Simulation summary

Q: What does HSE give for a (100)-oriented AlBaPdSi2 surface in I-4m2 (4.3 Å film)?
A: The calculated E_gap is 0.00 eV.

Q: What does rVV10 give for a sheet of NpSe3 in P21/m (2 layers)?
A: The calculated E_gap is 0.00 eV.

Q: What does LDA give for the (010) surface of Ba3Al4 in Immm (12.7 Å film)?
A: The calculated E_gap is 0.00 eV.

Task: estimate the r²SCAN+SOC result for Cs3KAg2Sb2 in Pm.
Answer: calculated E_gap 1.36 eV

Task: estimate the HSE result for a (100)-oriented In5N2P2Sb surface in I-4m2 (7.8 Å film).
Answer: calculated E_gap 0.00 eV

Task: estimate the HSE03 result for a (10-10)-oriented Bi2La3Se surface in P-3m1 (15.7 Å film).
Answer: calculated E_gap 0.00 eV

Task: estimate the LDA result for a (100)-oriented ordered InP0.5Sb0.5 surface in C2 (10.9 Å film).
Answer: calculated E_gap 0.61 eV

Q: What does PBE0 give for Be2CdS4Te4Zn5 in Cm?
A: The calculated E_gap is 2.28 eV.

Task: estimate the HSE result for CuHfMgO4 in Imma (remark: doubtful).
Answer: calculated E_gap 2.47 eV

Task: estimate the DD-r²SCANH result for BaCaAl4O8 in Pm.
Answer: calculated E_gap 7.35 eV

Task: estimate the GGA-PBEsol result for a (110)-oriented MoPt surface in Pmma (7.0 Å film).
Answer: calculated E_gap 0.00 eV

Q: What does GGA-PBEsol give for Mg2Cu2HfSiO8 in C2/m?
A: The calculated E_gap is 0.00 eV.

Task: estimate the PBEsol+D3(BJ) result for a slab model of the (10-10) surface of Ag2Ga2MgSr (about 12 Å thick).
Answer: calculated E_gap 0.00 eV

Task: estimate the HSEsol result for InNi2Pu2 in P4/mbm (remark: not the ground state).
Answer: calculated E_gap 0.00 eV

Q: What does HSE give for Au5InY4 in P4/mmm?
A: The calculated E_gap is 0.00 eV.

Q: What does LDA give for BiLiSr in P4/nmm?
A: The calculated E_gap is 0.54 eV.

Task: estimate the HSE12s result for CoNiTe2Y6 in Pm.
Answer: calculated E_gap 0.00 eV

Q: What does HSE give for Fe9S8 in Fm-3m?
A: The calculated E_gap is 0.00 eV.

Q: What does HSE give for Bi3S4SbSc8 in Fmm2?
A: The calculated E_gap is 0.00 eV.

Task: estimate the r²SCAN result for the (11-20) surface of TiNbMo4Ru2 in R-3m (4.4 Å film).
Answer: calculated E_gap 0.00 eV

Q: What does HSE give for a (110)-oriented AuCuPt4 surface in P4/mmm (3.9 Å film)?
A: The calculated E_gap is 0.00 eV.

Task: estimate the HISS result for the (010) surface of In3Ga2P4Sb in Cm (4.1 Å film).
Answer: calculated E_gap 2.58 eV

Q: What does HSEsol give for Hf2PtPdGe2 in Cm?
A: The calculated E_gap is 1.16 eV.

Q: What does GGA-PBEsol give for the (101) surface of Ti5Rh4Pd in P4/mmm (11.5 Å film)?
A: The calculated E_gap is 0.00 eV.